Migration of the O interstitial in titanium diboride (TiB2) (P6/mmm, hexagonal) (in the fastest direction, within the (001) plane, under 1 bar each of H2O and H2, as if the solution stayed dilute and no compound formed) was studied in r2SCAN+rVV10 + harmonic transition-state theory on rescaled r2SCAN geometries and vibrations (remark: not checked against measurements), where its base-10 logarithm of the permeability in atoms per meter per second at 100 °C equals -53.7, its base-10 logarithm of the permeability in atoms per meter per second at 400 °C equals -20.9 and its base-10 logarithm of the permeability in atoms per meter per second at 800 °C equals -5.6.
Within RPBE + harmonic transition-state theory on rescaled r2SCAN geometries and vibrations, migration of the F interstitial in titanium (Ti) (P63/mmc, hexagonal) (in the fastest direction, nearly isotropic, under 1 bar of F2, as if the solution stayed dilute and no compound formed) (remark: not checked against measurements; beyond the dilute limit, so only a formal value) is found to have a base-10 logarithm of the permeability in atoms per meter per second at 100 °C of 42.9, a base-10 logarithm of the permeability in atoms per meter per second at 400 °C of 31.9 and a base-10 logarithm of the permeability in atoms per meter per second at 800 °C of 27.0.
Within r2SCAN+rVV10 + harmonic transition-state theory on rescaled r2SCAN geometries and vibrations, migration of the Cl interstitial in titanium disilicide (TiSi2) (Fddd, orthorhombic) (at rest Cl takes a site of Si and pushes that atom out, with a the shortest axis and c the longest, in the fastest direction, along [001], under 1 bar each of HCl and H2, as if the solution stayed dilute and no compound formed) (remark: not checked against measurements) is found to have a base-10 logarithm of the permeability in atoms per meter per second at 100 °C of -57.6, a base-10 logarithm of the permeability in atoms per meter per second at 400 °C of -24.5 and a base-10 logarithm of the permeability in atoms per meter per second at 800 °C of -9.1.
Migration of the F interstitial in dipalladium silicide (Pd2Si) (P-62m, hexagonal) (in the fastest direction, along [001], under 1 bar each of HF and H2, as if the solution stayed dilute and no compound formed) was studied in RPBE + harmonic transition-state theory on rescaled r2SCAN geometries and vibrations (remark: not checked against measurements), where its base-10 logarithm of the permeability in atoms per meter per second at 100 °C equals -24.1, its base-10 logarithm of the permeability in atoms per meter per second at 400 °C equals -5.4 and its base-10 logarithm of the permeability in atoms per meter per second at 800 °C equals 3.4.
Migration of the Cl interstitial in ruthenium monoaluminide (RuAl) (Pm-3m, cubic) (under 1 bar of Cl2, as if the solution stayed dilute and no compound formed) was studied in PBEsol + harmonic transition-state theory on rescaled r2SCAN geometries and vibrations (remark: not checked against measurements; the small cell strains the saddle, raising its energy), where its base-10 logarithm of the permeability in atoms per meter per second at 100 °C equals -61.5, its base-10 logarithm of the permeability in atoms per meter per second at 400 °C equals -26.2 and its base-10 logarithm of the permeability in atoms per meter per second at 800 °C equals -9.8.
Migration of the H interstitial in nickel (Ni) (Fm-3m, cubic) (ferromagnetic, no tunneling, under 1 bar of H2, as if the solution stayed dilute and no compound formed) was studied in PBEsol + harmonic transition-state theory on rescaled RPBE geometries and vibrations (remark: the same calculation in RPBE missed its lab check on activation energies; beyond the dilute limit, so only a formal value), where its base-10 logarithm of the permeability in atoms per meter per second at 100 °C equals 14.0.
Migration of the F interstitial in tantalum mononitride (TaN) (P-62m, hexagonal) (on the way F takes a site of N and pushes that atom out, in the fastest direction, along [001], under 1 bar each of HF and H2, as if the solution stayed dilute and no compound formed) was studied in RPBE + harmonic transition-state theory on rescaled r2SCAN geometries and vibrations (remark: not checked against measurements; a lower path may have been missed), where its base-10 logarithm of the permeability in atoms per meter per second at 100 °C equals -68.3, its base-10 logarithm of the permeability in atoms per meter per second at 400 °C equals -30.0 and its base-10 logarithm of the permeability in atoms per meter per second at 800 °C equals -12.1.
Migration of the C interstitial in tantalum metal (Ta) (Im-3m, cubic) (under 1 bar each of CH4 and H2, as if the solution stayed dilute and no compound formed) was studied in r2SCAN+rVV10 + harmonic transition-state theory on rescaled r2SCAN geometries and vibrations (remark: the same calculation in r2SCAN missed its lab check on diffusivities; beyond the dilute limit, so only a formal value), where its base-10 logarithm of the permeability in atoms per meter per second at 100 °C equals 12.4, its base-10 logarithm of the permeability in atoms per meter per second at 400 °C equals 19.2 and its base-10 logarithm of the permeability in atoms per meter per second at 800 °C equals 22.7.
Migration of the C interstitial in iridium (Ir) (Fm-3m, cubic) (under 1 bar each of CH4 and H2, as if the solution stayed dilute and no compound formed) was studied in r2SCAN + harmonic transition-state theory (remark: this method missed its lab check on diffusivities), where its base-10 logarithm of the permeability in atoms per meter per second at 100 °C equals -43.3, its base-10 logarithm of the permeability in atoms per meter per second at 400 °C equals -11.6 and its base-10 logarithm of the permeability in atoms per meter per second at 800 °C equals 3.4.
Within PBEsol + harmonic transition-state theory on rescaled r2SCAN geometries and vibrations, migration of the Cl interstitial in scandium trialuminide (Al3Sc) (Pm-3m, cubic) (under 1 bar of Cl2, as if the solution stayed dilute and no compound formed) (remark: not checked against measurements) is found to have a base-10 logarithm of the permeability in atoms per meter per second at 100 °C of -29.5, a base-10 logarithm of the permeability in atoms per meter per second at 400 °C of -8.3 and a base-10 logarithm of the permeability in atoms per meter per second at 800 °C of 1.6.
Within RPBE + harmonic transition-state theory on rescaled r2SCAN geometries and vibrations, migration of the N interstitial in trinickel silicide (Ni3Si) (Pm-3m, cubic) (under 1 bar each of NH3 and H2, as if the solution stayed dilute and no compound formed) (remark: not checked against measurements; reaching this path from the most stable site may cost more) is found to have a base-10 logarithm of the permeability in atoms per meter per second at 100 °C of -27.4, a base-10 logarithm of the permeability in atoms per meter per second at 400 °C of -4.6 and a base-10 logarithm of the permeability in atoms per meter per second at 800 °C of 6.2.
Migration of the B interstitial in copper dialuminide (CuAl2) (I4/mcm, tetragonal) (in the fastest direction, along [001], under 1 bar each of B2H6 and H2, as if the solution stayed dilute and no compound formed) was studied in RPBE + harmonic transition-state theory on rescaled r2SCAN geometries and vibrations (remark: not checked against measurements; beyond the dilute limit, so only a formal value), where its base-10 logarithm of the permeability in atoms per meter per second at 400 °C equals 18.4 and its base-10 logarithm of the permeability in atoms per meter per second at 800 °C equals 21.9.
Within RPBE + harmonic transition-state theory on rescaled r2SCAN geometries and vibrations, migration of the O interstitial in titanium monoaluminide (TiAl) (P4/mmm, tetragonal) (in the fastest direction, nearly isotropic, under 1 bar each of H2O and H2, as if the solution stayed dilute and no compound formed) (remark: not checked against measurements; run without spin, though r2SCAN would give the crystal moments; a lower path may have been missed; reaching this path from the most stable site may cost more; beyond the dilute limit, so only a formal value) is found to have a base-10 logarithm of the permeability in atoms per meter per second at 100 °C of 16.0, a base-10 logarithm of the permeability in atoms per meter per second at 400 °C of 18.2 and a base-10 logarithm of the permeability in atoms per meter per second at 800 °C of 19.3.
Ar migration by the interstitial mechanism in Cu (Fm-3m) (at rest Ar takes a site of Cu and pushes that atom out, under 1 bar of Ar, as if the solution stayed dilute and no compound formed) was studied in PBEsol + harmonic transition-state theory on rescaled r2SCAN geometries and vibrations (remark: not checked against measurements; the small cell strains the interstitial, raising its energy; the small cell strains the saddle, raising its energy; reaching this path from the most stable site may cost more), where its base-10 logarithm of the permeability in atoms per meter per second at 100 °C equals -112.4, its base-10 logarithm of the permeability in atoms per meter per second at 400 °C equals -55.3 and its base-10 logarithm of the permeability in atoms per meter per second at 800 °C equals -28.7.
C migration by the interstitial mechanism in AuAl2 (Fm-3m) (under 1 bar each of CH4 and H2, as if the solution stayed dilute and no compound formed) was studied in PBEsol + harmonic transition-state theory on rescaled r2SCAN geometries and vibrations (remark: not checked against measurements), where its base-10 logarithm of the permeability in atoms per meter per second at 100 °C equals -38.0, its base-10 logarithm of the permeability in atoms per meter per second at 400 °C equals -8.5 and its base-10 logarithm of the permeability in atoms per meter per second at 800 °C equals 5.5.
Migration of the Cl interstitial in rhodium aluminide (RhAl) (Pm-3m, cubic) (under 1 bar each of HCl and H2, as if the solution stayed dilute and no compound formed) was studied in r2SCAN+rVV10 + harmonic transition-state theory on rescaled r2SCAN geometries and vibrations (remark: not checked against measurements; the small cell strains the interstitial, raising its energy; the small cell strains the saddle, raising its energy), where its base-10 logarithm of the permeability in atoms per meter per second at 100 °C equals -98.1, its base-10 logarithm of the permeability in atoms per meter per second at 400 °C equals -46.7 and its base-10 logarithm of the permeability in atoms per meter per second at 800 °C equals -22.7.
Migration of the N interstitial in AlOs (Pm-3m, cubic) (under 1 bar of N2, as if the solution stayed dilute and no compound formed) was studied in r2SCAN+rVV10 + harmonic transition-state theory on rescaled r2SCAN geometries and vibrations (remark: not checked against measurements), where its base-10 logarithm of the permeability in atoms per meter per second at 100 °C equals -19.9, its base-10 logarithm of the permeability in atoms per meter per second at 400 °C equals -2.8 and its base-10 logarithm of the permeability in atoms per meter per second at 800 °C equals 5.2.
Within RPBE + harmonic transition-state theory on rescaled r2SCAN geometries and vibrations, migration of the O interstitial in niobium metal (Nb) (Im-3m, cubic) (under 1 bar of O2, as if the solution stayed dilute and no compound formed) (remark: the same calculation in r2SCAN missed its lab check on diffusivities; beyond the dilute limit, so only a formal value) is found to have a base-10 logarithm of the permeability in atoms per meter per second at 100 °C of 50.6, a base-10 logarithm of the permeability in atoms per meter per second at 400 °C of 36.0 and a base-10 logarithm of the permeability in atoms per meter per second at 800 °C of 29.3.
Within r2SCAN+rVV10 + harmonic transition-state theory on rescaled r2SCAN geometries and vibrations, migration of the O interstitial in titanium trialuminide (TiAl3) (I4/mmm, tetragonal) (in the fastest direction, nearly isotropic, under 1 bar of O2, as if the solution stayed dilute and no compound formed) (remark: not checked against measurements; beyond the dilute limit, so only a formal value) is found to have a base-10 logarithm of the permeability in atoms per meter per second at 100 °C of 45.0, a base-10 logarithm of the permeability in atoms per meter per second at 400 °C of 32.9 and a base-10 logarithm of the permeability in atoms per meter per second at 800 °C of 27.5.
Within RPBE + harmonic transition-state theory on rescaled r2SCAN geometries and vibrations, F migration by the interstitial mechanism in ScAl (Pm-3m) (under 1 bar of F2, as if the solution stayed dilute and no compound formed) (remark: not checked against measurements; beyond the dilute limit, so only a formal value) is found to have a base-10 logarithm of the permeability in atoms per meter per second at 100 °C of 40.5, a base-10 logarithm of the permeability in atoms per meter per second at 400 °C of 30.6 and a base-10 logarithm of the permeability in atoms per meter per second at 800 °C of 26.1.
Migration of the O interstitial in cobalt monosilicide (CoSi) (P213, cubic) (under 1 bar of O2, as if the solution stayed dilute and no compound formed) was studied in RPBE + harmonic transition-state theory on rescaled r2SCAN geometries and vibrations (remark: not checked against measurements), where its base-10 logarithm of the permeability in atoms per meter per second at 100 °C equals -15.1, its base-10 logarithm of the permeability in atoms per meter per second at 400 °C equals -0.6 and its base-10 logarithm of the permeability in atoms per meter per second at 800 °C equals 6.2.
Within r2SCAN+rVV10 + harmonic transition-state theory on rescaled r2SCAN geometries and vibrations, F migration by the interstitial mechanism in TaC (Fm-3m) (at rest F takes a site of C and pushes that atom out, under 1 bar each of HF and H2, as if the solution stayed dilute and no compound formed) (remark: not checked against measurements; one saddle of the network is mostly a move of host atoms, with an assumed prefactor) is found to have a base-10 logarithm of the permeability in atoms per meter per second at 100 °C of -70.7, a base-10 logarithm of the permeability in atoms per meter per second at 400 °C of -31.4 and a base-10 logarithm of the permeability in atoms per meter per second at 800 °C of -13.1.
Cl migration by the interstitial mechanism in PtAl2 (Fm-3m) (under 1 bar each of HCl and H2, as if the solution stayed dilute and no compound formed) was studied in r2SCAN + harmonic transition-state theory (remark: not checked against measurements; a lower, broken-up form of the interstitial isn't counted; an unconverged hop may be higher; the barrier differs much at the rougher settings that chose the path), where its base-10 logarithm of the permeability in atoms per meter per second at 100 °C equals -31.2, its base-10 logarithm of the permeability in atoms per meter per second at 400 °C equals -9.3 and its base-10 logarithm of the permeability in atoms per meter per second at 800 °C equals 0.9.
Migration of the F interstitial in iridium dioxide (IrO2) (P42/mnm, tetragonal) (in the fastest direction, along [001], under 1 bar each of HF and H2, as if the solution stayed dilute and no compound formed) was studied in PBEsol + harmonic transition-state theory on rescaled r2SCAN geometries and vibrations (remark: not checked against measurements), where its base-10 logarithm of the permeability in atoms per meter per second at 100 °C equals -48.2, its base-10 logarithm of the permeability in atoms per meter per second at 400 °C equals -18.7 and its base-10 logarithm of the permeability in atoms per meter per second at 800 °C equals -4.9.
Within r2SCAN + harmonic transition-state theory on rescaled RPBE geometries and vibrations, migration of the N interstitial in cobalt metal (Co) (P63/mmc, hexagonal) (ferromagnetic, in the fastest direction, within the (001) plane, under 1 bar each of NH3 and H2, as if the solution stayed dilute and no compound formed) (remark: the same calculation in RPBE missed its lab check on diffusivities; this functional tends to overestimate metals' moments) is found to have a base-10 logarithm of the permeability in atoms per meter per second at 100 °C of -13.4, a base-10 logarithm of the permeability in atoms per meter per second at 400 °C of 3.3 and a base-10 logarithm of the permeability in atoms per meter per second at 800 °C of 11.2.
Within r2SCAN+rVV10 + harmonic transition-state theory on rescaled r2SCAN geometries and vibrations, migration of the S interstitial in wolfram (W) (Im-3m, cubic) (under 1 bar of S2, as if the solution stayed dilute and no compound formed) (remark: not checked against measurements; the barrier differs much at the rougher settings that chose the path) is found to have a base-10 logarithm of the permeability in atoms per meter per second at 100 °C of -59.5, a base-10 logarithm of the permeability in atoms per meter per second at 400 °C of -25.5 and a base-10 logarithm of the permeability in atoms per meter per second at 800 °C of -9.6.
Migration of the S interstitial in molybdenum (Mo) (Im-3m, cubic) (under 1 bar each of H2S and H2, as if the solution stayed dilute and no compound formed) was studied in RPBE + harmonic transition-state theory on rescaled r2SCAN geometries and vibrations (remark: not checked against measurements; the barrier differs much at the rougher settings that chose the path), where its base-10 logarithm of the permeability in atoms per meter per second at 100 °C equals -40.4, its base-10 logarithm of the permeability in atoms per meter per second at 400 °C equals -14.0 and its base-10 logarithm of the permeability in atoms per meter per second at 800 °C equals -1.6.
Within PBEsol + harmonic transition-state theory on rescaled r2SCAN geometries and vibrations, migration of the C interstitial in palladium (Pd) (Fm-3m, cubic) (under 1 bar each of CH4 and H2, as if the solution stayed dilute and no compound formed) (remark: the same calculation in r2SCAN missed its lab check on diffusivities; run without spin, though r2SCAN would give the crystal moments) is found to have a base-10 logarithm of the permeability in atoms per meter per second at 100 °C of -7.6 and a base-10 logarithm of the permeability in atoms per meter per second at 400 °C of 8.2.
Within PBEsol + harmonic transition-state theory on rescaled r2SCAN geometries and vibrations, migration of the P interstitial in metallic rhodium (Rh) (Fm-3m, cubic) (under 1 bar of P2, as if the solution stayed dilute and no compound formed) (remark: not checked against measurements; the small cell strains the saddle, raising its energy) is found to have a base-10 logarithm of the permeability in atoms per meter per second at 100 °C of -10.9, a base-10 logarithm of the permeability in atoms per meter per second at 400 °C of 1.8 and a base-10 logarithm of the permeability in atoms per meter per second at 800 °C of 7.7.
Migration of the H interstitial in divanadium nitride (V2N) (P-31m, trigonal) (no tunneling, in the fastest direction, within the (001) plane, under 1 bar of H2, as if the solution stayed dilute and no compound formed) was studied in RPBE + harmonic transition-state theory on rescaled r2SCAN geometries and vibrations (remark: not checked against measurements; reaching this path from the most stable site may cost more), where its base-10 logarithm of the permeability in atoms per meter per second at 100 °C equals 8.3, its base-10 logarithm of the permeability in atoms per meter per second at 400 °C equals 13.0 and its base-10 logarithm of the permeability in atoms per meter per second at 800 °C equals 15.1.
Within RPBE + harmonic transition-state theory on rescaled r2SCAN geometries and vibrations, migration of the Br interstitial in ruthenium metal (Ru) (P63/mmc, hexagonal) (in the fastest direction, within the (001) plane, under 1 bar of Br2, as if the solution stayed dilute and no compound formed) (remark: not checked against measurements; the small cell strains the interstitial, raising its energy; the small cell strains the saddle, raising its energy) is found to have a base-10 logarithm of the permeability in atoms per meter per second at 100 °C of -117.3, a base-10 logarithm of the permeability in atoms per meter per second at 400 °C of -57.4 and a base-10 logarithm of the permeability in atoms per meter per second at 800 °C of -29.6.
Within RPBE + harmonic transition-state theory on rescaled r2SCAN geometries and vibrations, migration of the O interstitial in rhodium monosilicide (RhSi) (Pnma, orthorhombic) (in the fastest direction, along [010], under 1 bar each of H2O and H2, as if the solution stayed dilute and no compound formed) (remark: not checked against measurements; rough, as the barrier is comparable to kT) is found to have a base-10 logarithm of the permeability in atoms per meter per second at 100 °C of -20.0, a base-10 logarithm of the permeability in atoms per meter per second at 400 °C of -2.1 and a base-10 logarithm of the permeability in atoms per meter per second at 800 °C of 6.3.